First-principles data

Fm-3m SrF2(111)/I-42d SiO2(110) interface, lattice match 2 by r2SCAN+rVV10 with HSE06 band edges => band offset VBM(SrF2) − VBM(SiO2) -0.459 eV, band offset CBM(SrF2) − CBM(SiO2) 0.784 eV
F-43m AlSb(110) on P-3m1 CaCd2Sb2(10-11) by r2SCAN+rVV10 with HSE06 band edges => band offset VBM(AlSb) − VBM(CaCd2Sb2) -0.382 eV, band offset CBM(AlSb) − CBM(CaCd2Sb2) 0.593 eV
Fm-3m Cs2TeCl6(110)/Pm-3m BaSnO3(110) interface by r2SCAN+rVV10 with HSE06 band edges => band offset VBM(Cs2TeCl6) − VBM(BaSnO3) 0.914 eV, band offset CBM(Cs2TeCl6) − CBM(BaSnO3) 1.52 eV
R-3m CuAlO2(01-12)/Fd-3m Ge(110) interface, lattice match 2 by r2SCAN+rVV10 with HSE06 band edges => band offset VBM(CuAlO2) − VBM(Ge) -1.58 eV, band offset CBM(CuAlO2) − CBM(Ge) 1.25 eV
Cmcm CaSO4(001)/Fd-3m Si(111) interface by r2SCAN+rVV10 with HSE06 band edges => band offset VBM(CaSO4) − VBM(Si) -4.50 eV, band offset CBM(CaSO4) − CBM(Si) 2.60 eV
Pm-3m SrTiO3(100) on R-3m YOF(0001) by r2SCAN+rVV10 with HSE06 band edges => band offset VBM(SrTiO3) − VBM(YOF) 0.566 eV, band offset CBM(SrTiO3) − CBM(YOF) -2.76 eV
F-43m BeTe(100)/Cmc21 Ca3Ti2O7(100) interface by r2SCAN+rVV10 with HSE06 band edges => band offset VBM(BeTe) − VBM(Ca3Ti2O7) 3.43 eV, band offset CBM(BeTe) − CBM(Ca3Ti2O7) 1.78 eV
Pm-3m K3OI(100) on I-4 Cu2ZnSnS4(001), fit 2 by r2SCAN+rVV10 with HSE06 band edges => band offset VBM(K3OI) − VBM(Cu2ZnSnS4) -0.867 eV, band offset CBM(K3OI) − CBM(Cu2ZnSnS4) 0.159 eV